Calculated properties

Crystal & Case & Method & Remark & Harmonic ν(O-H) [cm^-1] & O-H bond length [angstrom] & Q$_{B}$(H) [e] \\
\hline
H interstitial in amorphous Sn-Zn-O (Sn:Zn = 1:1) & q = +1, hydroxyl site: O coordinated by Zn (2.06 Å), Sn (2.24 Å), Sn (2.34 Å), next O 1.89 Å away from H & r2SCAN meta-GGA & a learned potential made the glass; this method's wavenumbers just missed their lab check & 3460 & 0.980 & 0.61 \\